rock-salt BaSe (space group Fm-3m), (001) surface, 6.6 Å film
functional: HSE06+D3(BJ)
electron affinity: 1.79 eV
expt.: BaSe (cubic, Fm-3m): electron affinity = 0.95 eV (298 K)

BiSbS₃ (space group R3m, no. 160), nanosheet, 1-layer
functional: PBE+D3(BJ)
remark: doubtful
ionization potential: 6.06 eV